With r²SCAN+rVV10, we obtain for Al2(CN2)3 (R-3c) a shear modulus μ of 56 GPa and a Young's modulus (Y) of 145 GPa.
With DFT (r2SCAN), we obtain for YAu₄Si₂ (Cmmm) a shear modulus μ of 32 GPa and a Young's modulus (Y) of 88 GPa.
With DFT (r2SCAN), we obtain for Ag16Hg8NiSi7O32 (P1) a shear modulus μ of 17 GPa and a Young's modulus (Y) of 48 GPa.
With DFT (r2SCAN), we obtain for Ba₂Cd₃Bi₄ (Cmce) a shear modulus μ of 17 GPa and a Young's modulus (Y) of 44 GPa.
Calculations on Ca₂GeO₄ (I4₁/acd) with DFT (r2SCAN) yield a shear modulus μ of 76 GPa and a Young's modulus (Y) of 196 GPa.
Calculations on Ni₆SiS₂ (I4̄m2) with DFT (r2SCAN) yield a shear modulus μ of 67 GPa and a Young's modulus (Y) of 178 GPa.
With r²SCAN+rVV10, we obtain for Cu₃Ga₃Te₄Se₂ (C2) a shear modulus μ of 29 GPa and a Young's modulus (Y) of 75 GPa.
Calculations on Li₄F₃ (P4/mmm) with DFT (r2SCAN) yield a shear modulus μ of 30 GPa and a Young's modulus (Y) of 69 GPa.
With DFT (r2SCAN), we obtain for La2Ni15In11 (Cm) a shear modulus μ of 47 GPa and a Young's modulus (Y) of 126 GPa.
Calculations on ordered AgAlTe₀.₅Se₁.₅ (C2) with r²SCAN+rVV10 yield a shear modulus μ of 16 GPa and a Young's modulus (Y) of 44 GPa.
Calculations on Zr₄PdCd (P4/mmm) with DFT (PBEsol) yield a shear modulus μ of 37 GPa and a Young's modulus (Y) of 100 GPa.
Calculations on Sc₇TaB₂₄O₄₈ (P1) with DFT (r2SCAN) yield a shear modulus μ of 27 GPa and a Young's modulus (Y) of 67 GPa.
With DFT (r2SCAN), we obtain for DyMgCo (Cmcm) a shear modulus μ of 28 GPa and a Young's modulus (Y) of 73 GPa.
Calculations on Cd₃W(H₂PO₃)₈·4H₂O (P1) with r²SCAN+rVV10 yield a shear modulus μ of 16 GPa and a Young's modulus (Y) of 43 GPa.
Calculations on Li₂AuSn (F4̄3m) with DFT (r2SCAN) yield a shear modulus μ of 29 GPa and a Young's modulus (Y) of 77 GPa.
Calculations on Rh₅In₇ (I4mm) with DFT (r2SCAN) yield a shear modulus μ of 37 GPa and a Young's modulus (Y) of 101 GPa.
Calculations on LuOs3B2 (P6/mmm) with DFT (r2SCAN) yield a shear modulus μ of 136 GPa and a Young's modulus (Y) of 350 GPa.
With DFT (r2SCAN), we obtain for ZrPtZn (Pnma) a shear modulus μ of 28 GPa and a Young's modulus (Y) of 80 GPa.
With DFT (r2SCAN), we obtain for Sc₅Ga₆ (Cmmm) a shear modulus μ of 45 GPa and a Young's modulus (Y) of 113 GPa.
Calculations on KBaNi4P4 (P4/mmm) with DFT (r2SCAN) yield a shear modulus μ of 33 GPa and a Young's modulus (Y) of 84 GPa.
Calculations on CsNbN₂ (Fd3̄m) with r²SCAN+rVV10 yield a shear modulus μ of 33 GPa and a Young's modulus (Y) of 91 GPa.
With r²SCAN+rVV10, we obtain for Ba3ZrO5 (I4/mcm) a shear modulus μ of 35 GPa and a Young's modulus (Y) of 90 GPa.
With DFT (r2SCAN), we obtain for PdAsSe (P2₁3) a shear modulus μ of 39 GPa and a Young's modulus (Y) of 104 GPa.
With r²SCAN+rVV10, we obtain for Y3InO (Pm-3m) a shear modulus μ of 53 GPa and a Young's modulus (Y) of 133 GPa.
Calculations on YWN₂ (Pnma) with DFT (r2SCAN) yield a shear modulus μ of 160 GPa and a Young's modulus (Y) of 394 GPa.
With DFT (r2SCAN), we obtain for Th₂BiP (R3̄m) a shear modulus μ of 43 GPa and a Young's modulus (Y) of 111 GPa.
Calculations on NiIn₈Ga₇Sb₁₆ (Fmm2) with r²SCAN+rVV10 yield a shear modulus μ of 22 GPa and a Young's modulus (Y) of 59 GPa.
With DFT (r2SCAN), we obtain for TiNbCu (P4/nmm) a shear modulus μ of 54 GPa and a Young's modulus (Y) of 145 GPa.
With DFT (r2SCAN), we obtain for alpha-NiMoO4 (C2/m) a shear modulus μ of 54 GPa and a Young's modulus (Y) of 143 GPa.
With DFT (r2SCAN), we obtain for W7Mo5 (Cmmm) a shear modulus μ of 146 GPa and a Young's modulus (Y) of 378 GPa.
With DFT (r2SCAN), we obtain for Sr₃(BO₃)P (P6₃/mmc) a shear modulus μ of 41 GPa and a Young's modulus (Y) of 101 GPa.
Calculations on Mn₄Al₃ (C2/m) with DFT (r2SCAN) yield a shear modulus μ of 57 GPa and a Young's modulus (Y) of 136 GPa.